Computed values

At the r2SCAN+rVV10 level, orthorhombic MgTe2Tl2 in Ibam shows an energy above the hull (EAH) of 49 meV/atom, a cohesive energy per atom of 2.87 eV atom⁻¹, a calculated density of 6.65 g/cm^3 and an E_form (SOC) of -0.515 eV atom⁻¹.
According to r²SCAN, monoclinic LaN6Y5 in C2/m has a CBM effective mass of 0.24 mₑ.
According to r2SCAN shifted to the HSE06 gap, trigonal AgBi2CeLi2 in P-3m1 has a long-wavelength limit of the optical refractive index n∞ of 4.58, a high-frequency dielectric constant ε∞ of 21.0, a refractive index at 589 nm of 3.93, a birefringence Δn at long wavelengths of 0.004, a 589 nm birefringence of 0.768 and a direct absorption onset at α = 1 μm⁻¹ of 0.72 eV.
According to r²SCAN, tetragonal Cu2GaSc3 in P4/mmm has a shortest Sc–Cu distance of 2.79 Å and a shortest Sc–Ga distance of 2.89 Å.
At the r2SCAN+U level, HfVO4 in I41md shows an electron effective mass for density of states calculations of 8.6 mₑ, an effective density of states in the conduction band at 300 K of 6.4e+20 per cm³, an E(next same-spin CB) − E(lowest CB) of 0.00 eV, an energy distance to the bottom of the conduction band of opposite spin of 0.78 eV, a mh* of 2.0 mₑ and a DOS effective mass m*_DOS (holes) of 5.7 mₑ.
At the r2SCAN+rVV10 shifted to the HSE06 gap level, trigonal CaCl6CsY in P312 shows a direct absorption onset at α = 1 μm⁻¹ of 6.96 eV, a calculated absorption edge offset above Eg of 0.05 eV, a direct absorption onset at α = 10 μm⁻¹ of 7.05 eV, a linear absorption coefficient (direct transitions, 589 nm) of 0.00 per μm and an ideal solar cell efficiency for a 0.5 μm thick absorber with direct absorption only of 0.0 %.
According to r2SCAN+rVV10, tetragonal Ba2CaPd4Sb3 in P-4m2 has a Ca quadrupolar coupling constant CQ (absolute value) of 3.95 MHz and a highest NQR transition frequency for Ca of 0.847 MHz.
According to r2SCAN shifted to the HSE06 gap, monoclinic O9ScV3 in C2/c has a direct absorption onset at α = 1 μm⁻¹ of 4.17 eV, a calculated absorption edge offset above Eg of 0.06 eV, a direct absorption onset at α = 10 μm⁻¹ of 4.41 eV, a linear absorption coefficient (direct transitions, 589 nm) of 0.00 per μm and an ideal solar cell efficiency for a 0.5 μm thick absorber with direct absorption only of 0.0 %.